DFT results

- SiH2(NMe2)2 adsorbed on α-cristobalite SiO2(101) with 2.4 OSiMe3 and 2.4 OH per nm², molecularly adsorbed at 0.61 per nm²: ωB97M-V//r2SCAN+rVV10 (remark: not checked against measurements; distant slab atoms move, so it may depend on the cell's size; one of several forms of this termination) adsorption energy (negative if bound) -0.81 eV
- gaseous MgCp2(SMe2): PBE0-D3(BJ) dipole moment 4.33 D, HOMO energy -5.86 eV, computed HOMO-LUMO gap 5.39 eV, zero-point energy 642.3 kJ/mol, standard entropy at 298 K 527 J/(mol K), harmonic wavenumber of the strongest infrared band 785 cm-1
- amorphous Si3N4 with 4.3 NH2 and 4.3 NH per nm², tetraisopropoxohafnium adsorbed on a full inhibitor layer of acetylacetone (enol) (bound by Hacac + NH2* → C5H7O2* + NH3; 3.4 per nm²), 1.16 nm² cell: transition-state theory on HSE06-D3(BJ)//r2SCAN+rVV10 (remark: not checked against measurements; crowded by its periodic images; one patch of a glass that a learned potential made; the slab has a lower form; with estimated vibrations) Arrhenius activation energy of molecular desorption (250 °C) 1.29 eV, log10 of the rate constant of molecular desorption in s⁻¹ (150 °C) 7.8, log10 of the rate constant of molecular desorption in s⁻¹ (250 °C) 10.8, log10 of the rate constant of molecular desorption in s⁻¹ (350 °C) 12.8
- HfO₂/SiO₂/(001) Si heterostructure, O atom (bonded to 1 Si at 1.61 Å and 2 Hf at 2.11 to 2.26 Å; 0.4 Å into the amorphous SiO2 from the SiO2/HfO2 interface nearest the channel's lower face) in a stack: r2SCAN ΔSCF on HSE06 geometries (remark: atoms' shifts narrowly missed their lab check; one small model of the interface) core-level O 1s binding-energy shift (relative to the mean line inside the amorphous SiO2 on the channel's upper face) -0.39 eV
- polar orthorhombic (Pca21) Hf0.5Zr0.5O2 with Ca on 3.12% of the cation sites and compensating vacancies on 1.56% of the O sites, clamped to the polar phase's (111) plane at -2% biaxial strain, in its own lowest orientation, one quasi-random Zr16Hf15CaO63 cell: DFT (LDA) (remark: not checked against measurements) computed band gap (counting any defect levels) 3.58 eV
- pristine rutile TiO₂(110), etch step SOCl2(g) → Cl (on 1 Ti) + SOCl (on 1 O and 1 Ti) (SOCl2 breaking its S-Cl bond), surface area of 1.15 nm² per cell: ωB97M-V//r2SCAN+rVV10 (remark: not checked against measurements; sensitive to the slab's thickness) adsorption energy before reaction (negative if bound) -1.10 eV, reaction energy (from the separated reactants to the product) -2.34 eV
- Si, complex of substitutional germanium and chromium in an interstitial position, charge +1, spin 5/2, about C2v symmetry, nucleus: Si with 4 Si at 2.33 to 2.35 Å, 4.82 Å from the atom with the most spin, mean of 2 alike: PBEsol on HSE06 geometries net spin on the atom (in its Voronoi cell) 0.024 electrons
- amorphous oxide with a metal composition of In:Ga:Zn = 1:1:2, O atom (bonded to 1 In and 3 Zn; 2.69 Å from the defect) at an O vacancy holding two H (charge 0; as two H on metals; the missing O was bonded to 1 In and 3 Zn; nearest metals Zn at 1.8 Å, In at 2.1 Å, Zn at 2.1 Å, Zn at 2.6 Å and Zn at 3.5 Å): DFT-r2SCAN (remark: not checked against measurements; a learned potential made the glass; with the core hole its sign may differ) initial-state O 1s binding-energy shift (relative to its element's mean in the defect-free film) -0.05 eV, initial-state O 1s binding-energy shift (relative to the same atom without the defect) -0.11 eV